Computed values

We ran a switching path (energies and Berry phases in r²SCAN+rVV10) on Rb6HgSe4 [P63mc] and found that its intrinsic ferroelectric switching field Esw is 162.6 MV/cm. We ran a switching path on monoclinic Sr3Sn2GeTe6 [Pm] and found that its intrinsic ferroelectric switching field Esw is 3.8 MV/cm. We ran a switching path (energies and Berry phases in r²SCAN) on monoclinic Sr2BiNbO6 [Pc] and found that its intrinsic ferroelectric switching field Esw is 0.9 MV/cm. We ran a switching path (energies and Berry phases in r²SCAN) on rhombohedral LuAgZnS3 [R3m] and found that its intrinsic ferroelectric switching field Esw is 17.3 MV/cm. We ran a switching path (energies and Berry phases in r²SCAN) on rhombohedral scandium oxide hydroxide [R3m] and found that its intrinsic ferroelectric switching field Esw is 16.0 MV/cm. We ran a switching path (energies and Berry phases in r²SCAN) on NaCdF3 [R3c] and found that its intrinsic ferroelectric switching field Esw is 21.4 MV/cm. We ran a symmetry test for polarity (on r²SCAN's structure) on Pb2DyTaO6 [C2/c] and found that its intrinsic ferroelectric switching field Esw is 0.0 MV/cm. When tetragonal dihydrogen monoxide [P42nm] is calculated with a switching path (energies and Berry phases in r²SCAN+rVV10), the intrinsic ferroelectric switching field Esw is 131.1 MV/cm. When triclinic ordered Sn0.5Ge0.5PSe3 [P1] is calculated with a switching path (energies and Berry phases in r²SCAN+rVV10), the intrinsic ferroelectric switching field Esw is 17.5 MV/cm. When orthorhombic TaVO5 [Pnma] is calculated with a symmetry test for polarity (on r²SCAN's structure), the intrinsic ferroelectric switching field Esw is 0.0 MV/cm. We ran a switching path (energies and Berry phases in r²SCAN+rVV10) on monoclinic antimony sesquioxide [Cc] and found that its intrinsic ferroelectric switching field Esw is 41.6 MV/cm, its ratio of the ideal switching field to the depolarizing field P/ε0 is 6.75 % and its depth of the polar energy minimum normalized to the polarization switching barrier is -7 %. When Na2Mg2Br3Cl3 [R3] is calculated with a switching path (energies and Berry phases in r²SCAN), the intrinsic ferroelectric switching field Esw is 12.9 MV/cm. When CsSb2F7 [Fmm2] is calculated with a switching path (energies and Berry phases in r²SCAN), the intrinsic ferroelectric switching field Esw is 33.5 MV/cm. When PbGe2S3 [Cmc21] is calculated with a switching path, the intrinsic ferroelectric switching field Esw is 6.7 MV/cm. We ran a switching path (energies and Berry phases in r²SCAN+D4) on monoclinic Hg3BrF5 [Cm] and found that its intrinsic ferroelectric switching field Esw is 39.7 MV/cm. When rhombohedral cobalt(III) oxide hydroxide [R3m] is calculated with a switching path (energies and Berry phases in r²SCAN+rVV10), the intrinsic ferroelectric switching field Esw is 2.9 MV/cm.